First-principles data

r2SCAN+rVV10+SOC predicts that MgHg$_2$ZnTe$_4$ (Pmm2) (on the lattice of CdHg2ZnTe4) has a calculated smallest direct gap of 0.525 eV.

GGA-PBEsol gives TaZnAl (P4/nmm) (on the lattice of TaAuAl) a resistivity times mean free path, ρλ (along c) of 22.36 10⁻¹⁶ Ω m².

mBEEF gives CaLi$_2$SiSTe$_3$ (Cm) (remark: doubtful: it relaxed to a cell whose proportions differ from the given one's by over 8%) a formation energy of -1.06 eV per atom.

r²SCAN gives Al$_4$BAs$_3$Sb$_2$ (R3m) a lattice constant a of 4.051 Å, a lattice constant c of 50.02 Å, a density of 4.113 g/cm³ and a mean distance to the nearest neighbour of 2.413 Å.

MACE-MPA-0 (machine-learned potential) predicts that Cd$_6$ZrO$_8$ (Fm$\bar{3}$m) has a volume of 14.5 Å³ per atom.

GGA-PBEsol gives Cu4Sn (I4/m) (+1.6% biaxial strain in the (001) plane, other dimensions held) (remark: without LO-TO splitting) a highest zone-center phonon of 189 cm⁻¹.

revTPSS predicts that TiSi$_4$C$_5$ (I$\bar{4}$) has a volume of 10.9 Å³ per atom.

r²SCAN predicts that V$_2$TaSn (Cmcm) (-1.5% biaxial strain in the (001) plane) has a lowest optical phonon at the zone centre (negative if imaginary) of 87.71 cm⁻¹.

MACE-MPA-0 (machine-learned potential) gives Fe$_2$Pd$_4$CuPt (Cmmm) (at 16 GPa) (remark: without LO-TO splitting) a highest zone-center phonon of 278 cm⁻¹.

HSE gives TaIrAl (Imma) (remark: without LO-TO splitting) a highest zone-center phonon of 544 cm⁻¹.

GGA-PBEsol gives inverse perovskite La$_3$InN a formation energy of -0.95 eV per atom.

HSE predicts that LaCo$_2$Si$_2$ (Fmmm) has a density of states within about 0.4 eV of the Fermi level of 0.294 states/eV per atom and a highest zone-centre vibration of the computed cell of 393.3 cm⁻¹.